First-principles data

Ni3SeO5 [No. 146] by r2SCAN+rVV10 -> ΔHf -0.66 eV per atom
LaZnAl [No. 46] by r2SCAN+rVV10 (remark: doubtful: it includes the strain energy of another functional's geometry) -> ΔHf -0.47 eV per atom
Au2GeSe3 [No. 9] by MACE-MPA-0 (machine-learned potential) -> ΔHf -0.12 eV per atom
Ba3SrSn2S8 [No. 5] by PET-OMat-S (machine-learned potential) -> ΔHf -1.43 eV per atom
Cs2SnI3Br [No. 107] by r2SCAN -> ΔHf -1.44 eV per atom
TiCuAl [No. 74] by optB88-vdW (remark: doubtful: it includes the strain energy of another functional's geometry) -> ΔHf -0.31 eV per atom
TaV2N3 [No. 155] by PBEsol -> ΔHf -1.36 eV per atom
PbSi4C5 [No. 119] by mBEEF -> ΔHf 0.12 eV per atom